Computed values

crystal & space group & method & remark & result \\
\hline
Al2SeS & P-6m2 & PET-MAD-S 1.6+D3(BJ) (machine-learned potential) & without LO-TO splitting & highest zone-center phonon frequency 459 cm⁻¹ \\
tetragonal Ag$_{6}$InSn & P4/mmm, #123 & r²SCAN & - & formation energy 0.01 eV per atom \\